Computed values

With HISS, we obtain for cobalt on the platinum site (next to 3 In and 9 Pt) in Pt5In [P-62m] (6.67% Co doping) an average DOS within approximately ±0.4 eV of the Fermi level of 0.450 states/eV per atom, a spin polarization near E_F of -20.64 %, a net spin magnetisation per cell of 4.8 Bohr magnetons and a maximum site-projected spin moment of 2.632 Bohr magnetons.